First-principles data

With r²SCAN+rVV10, we obtain for Rb3GaS3 (C2/m) a minimum gallium–sulfur bond distance d_min of 2.25 Å and a minimum rubidium–sulfur bond distance d_min of 3.19 Å.

With r²SCAN, we obtain for BaC2Ni (Amm2) an E(VB) − E(VB−1) of 0.69 eV.